BaZn2AsSb(100) (P4/nmm, tetragonal), 7.3 Å film; PET-OMAD-S (machine-learned potential); surface energy 0.49 J/m²